| compound | symmetry | case | method | result |
|---|---|---|---|---|
| AuPd$_2$Ca | R$\bar{3}$m | - | r2SCAN | CIE 1976 lightness 81; a* coordinate in CIELAB color space 1; b* 6; chroma C* 6 |
| Ru$_2$TaSc | P4/mmm | - | r2SCAN | real permittivity ε′ at 633 nm 14; optical dielectric constant (imaginary part, 633 nm) 25 |
| diiron silicide | P$\bar{6}$2m | - | r2SCAN | ħω_p 3.01 eV; root mean square (RMS) electron velocity on the Fermi surface 2.97 ×10⁵ m/s; figure of merit ρ$_{0λ}$ 24.0 ×10⁻¹⁶ Ω m²; lowest plasma frequency ω$_p$ 2.90 eV; ħω_p (max) 3.21 eV; ρ$_{0λ}$ along the best axis 17.2 ×10⁻¹⁶ Ω m² |
| ordered Ta$_{0.5}$Nb$_{1.5}$Ni | Fmm2 | - | r2SCAN | unsigned quadrupole coupling constant (QCC) of Ni 9.10 MHz; position of the highest-frequency peak in the nickel NQR spectrum 4.55 MHz |
| Co$_2$TaY | P4/mmm | - | r2SCAN | ε$_2$^inter(0.5 eV) 45; ε$_2$^inter(0.75 eV) 25; ε$_2$^inter(1 eV) 16; ε$_2$^inter(1.25 eV) 14; ε$_2$^inter(1.5 eV) 16; ε$_2$^inter(2 eV) 22 |
| InGeS$_3$ | C2/m | - | r²SCAN+rVV10 | elastic stiffness constant C$_{11}$ 59.1 GPa; elastic stiffness constant C$_{12}$ 25.4 GPa; elastic stiffness constant C$_{13}$ 22.0 GPa; elastic stiffness constant C$_{22}$ 119 GPa; elastic stiffness constant C$_{23}$ 17.9 GPa; elastic stiffness constant C$_{33}$ 32.5 GPa |
| Zn$_5$Ag$_3$Ca$_2$ | P$\bar{4}$m2 | - | r2SCAN | spectral width of the hyperbolic regime 0.00 eV; average interband ε₂ between 800 and 2500 nm 52 |
| GdYb2VO6 | C2/m | - | r²SCAN+U | V–O nearest-neighbor distance 1.94 angstrom; Gd–O nearest-neighbor distance 2.23 angstrom; Yb–O nearest-neighbor distance 2.30 angstrom |
| BaNpSe3 | Pnma | - | r²SCAN+rVV10 | Np–Se nearest-neighbor distance 2.72 angstrom; Ba–Se nearest-neighbor distance 3.34 angstrom |
| GaRuFeHf | I$\bar{4}$m2 | - | r2SCAN | average QTAIM charge of Hf 1.46 e; average QTAIM charge of Fe -0.28 e; average QTAIM charge of Ru -1.22 e; average QTAIM charge of Ga 0.05 e |
| Ir$_6$Rh$_5$Fe | Immm | - | r2SCAN | iron 3d occupation number per atom 6.5; E$_F$-referenced center of mass of the occupied Fe 3d partial DOS -3.60 eV; rhodium 4d occupation number per atom 8.1; E$_F$-referenced center of mass of the occupied Rh 4d partial DOS -3.37 eV; iridium 5d occupation number per atom 7.9; E$_F$-referenced center of mass of the occupied Ir 5d partial DOS -3.61 eV |
| In$_4$PdBa | Cmcm | - | r2SCAN | Ba-site V$_{zz}$ 6.19 ×10²¹ V/m²; asymmetry parameter of the electric field gradient at Ba 0.52; unsigned quadrupole coupling constant (QCC) of Ba 35.3 MHz; position of the highest-frequency peak in the barium NQR spectrum 18.4 MHz |
| Rb$_3$IO$_5$ | Cmcm | - | r2SCAN | effective electron mass in the a direction 0.59 m₀; m$_e$* along c 0.64 m₀; effective mass of electrons along the crystallographic b axis 0.65 m₀ |
| GaCuCa$_4$ | I422 | - | r2SCAN | worst-axis ρ$_{0λ}$ 20.4 ×10⁻¹⁶ Ω m² |
| Zr2Mo | C2/m | - | r2SCAN | zirconium 4d occupation number per atom 3.0; E$_F$-referenced center of mass of the occupied Zr 4d partial DOS -1.58 eV; molybdenum 4d occupation number per atom 5.4; E$_F$-referenced center of mass of the occupied Mo 4d partial DOS -1.54 eV |
| InPdCa | Pnma | - | r2SCAN | bulk modulus K 68 GPa |
| GaHfIr$_2$ | P4/mmm | 193Ir Mössbauer spectrum | r2SCAN | Ir isomer shift δ (vs. Ir metal) 0.21 mm/s |
| Co$_5$B$_{16}$ | Pmma | - | r2SCAN | elastic stiffness constant C$_{44}$ 228 GPa; elastic stiffness constant C$_{55}$ 154 GPa; elastic stiffness constant C$_{66}$ 198 GPa |
| BaSi$_2$B$_2$O$_8$ | Pnma | - | r2SCAN | bulk modulus K 76 GPa |
| Y4AsTe2S | P2/m | - | r²SCAN+rVV10 | elastic stiffness constant C$_{44}$ 63.5 GPa; elastic stiffness constant C$_{55}$ 63.0 GPa; elastic stiffness constant C$_{66}$ 49.5 GPa; elastic stiffness constant C$_{15}$ -24.2 GPa; elastic stiffness constant C$_{25}$ 24.1 GPa; elastic stiffness constant C$_{35}$ 0.0 GPa |
| ordered SrIn$_{0.8}$Al$_{0.2}$ | P4/mmm | - | r2SCAN | average volume per atom 32.9 A^3/atom |
| Li$_2$Al$_2$Si$_3$O$_{10}$·2H$_2$O | Fdd2 | - | r²SCAN shifted to the HSE06 gap | direct optical absorption onset E$_{onset}$ at 1 μm⁻¹ 7.71 eV; calculated absorption threshold measured from the band-gap energy 1.00 eV; direct optical absorption onset E$_{onset}$ at 10 μm⁻¹ 8.36 eV; absorption coefficient at 589 nm from direct transitions 0.00 per μm; ideal PCE at 0.5 μm absorber thickness (direct transitions only) 0.0 % |
| In$_5$CuTe$_8$ | C2 | - | r²SCAN+rVV10 | elastic stiffness constant C$_{44}$ 22.2 GPa; elastic stiffness constant C$_{55}$ 9.4 GPa; elastic stiffness constant C$_{66}$ 21.9 GPa; elastic stiffness constant C$_{15}$ 0.2 GPa; elastic stiffness constant C$_{25}$ 0.0 GPa; elastic stiffness constant C$_{35}$ -0.5 GPa |
| ZrSc$_2$N$_3$ | Immm | - | r2SCAN | unsigned quadrupole coupling constant (QCC) of Zr 1.87 MHz; position of the highest-frequency peak in the zirconium NQR spectrum 0.518 MHz |